DFT results

r2SCAN+rVV10 on rev-vdW-DF2 geometries run on α-Al2O3 (surface orientation (1-102), no adsorbates), ordered monolayer of the sulfonic acid C8H18O3S (R-SO3H → RSO3* + H*, R = octyl, H* on a surface anion) (remark: this kind of calculation missed its lab check) finished: packing density with the lowest energy per molecule (out of 2.74 and 4.11) = 4.11 molecules/nm²
r2SCAN+rVV10 on rev-vdW-DF2 geometries run on bare ZnO(10-10) in the wurtzite structure, ordered monolayer of the thiol C11H22S (R-SH → RS* + H*, R = undec-10-enyl, H* on a surface anion) (remark: this kind of calculation missed its lab check) finished: packing density with the lowest energy per molecule (out of 2.98, 3.98 and 4.47) = 2.98 molecules/nm²
r2SCAN+rVV10 on rev-vdW-DF2 geometries run on bare NiAl(110), ordered monolayer of the phosphonic acid C8H19O3P (R-PO(OH)2 → RPO3* + H2, R = octyl) (remark: this kind of calculation missed its lab check; at one density or more, the molecules pull a cation off the surface, and may etch it) finished: packing density with the lowest energy per molecule (out of 3.46 and 4.33) = 3.46 molecules/nm²
r2SCAN+rVV10 on rev-vdW-DF2 geometries run on Si(111), with one OH on each top Si atom, ordered monolayer of the silanetriol C8H20O3Si (O-H* + R-Si(OH)3 → O-Si(OH)2R* + H2O, R = octyl) (remark: this kind of calculation missed its lab check; the silanes aren't cross-linked) finished: packing density with the lowest energy per molecule (out of 3.13 and 3.91) = 3.13 molecules/nm²
BEEF-vdW on rev-vdW-DF2 geometries run on uncoated rutile-phase SnO2(110), ordered monolayer of the carboxylic acid C7H6O2 (R-COOH → RCOO* + H*, R = phenyl, H* on a surface anion) (remark: this kind of calculation missed its lab check; sensitive to the slab's thickness) finished: packing density with the lowest energy per molecule (out of 2.33, 3.11 and 4.66) = 2.33 molecules/nm²
BEEF-vdW on rev-vdW-DF2 geometries run on clean Ag(111), ordered monolayer of the thiol C11H25NS (R-SH → RS* + ½ H2, R = 11-aminoundecyl) (remark: this kind of calculation missed its lab check; without the metal adatoms that real thiolates bind) finished: packing density with the lowest energy per molecule (out of 3.97, 4.63 and 5.56) = 4.63 molecules/nm²